Si dangling bond with three Si back-bonds in the near-interface region of Si(001) covered by HfO2, 0.7 Å into the Si from interface 2, the lower (001) face of Si against HfO2, total charge 0, reaction: Si• + NH3 → Si-NH2 + H / HSE06 (remark: one path at one site in one model; the released atom ends up bonded, not free; more than one step, with one saddle converged; not checked against measurements) / transition-state energy relative to the isolated neutral dangling bond and gas-phase NH3 0.58 eV